According to r²SCAN, Fe₂Rh [Cmmm, no. 65] has a mass per unit volume of 9.24 g cm⁻³, an E_compound − E_competing phases of -3 meV atom⁻¹, a cohesive energy of the solid of 5.12 eV atom⁻¹ and a DOS at the Fermi level of 0.22 per eV per atom.